{"formula": "system of one NO molecule and an unsupported graphene layer with a benzene-like C6 unit cut out and each of the 6 rim atoms functionalized with one H", "case": "physisorbed configuration", "xc": "RPBE-D3(0) on r2SCAN+rVV10 geometries", "net spin moment [μ_B]": 1}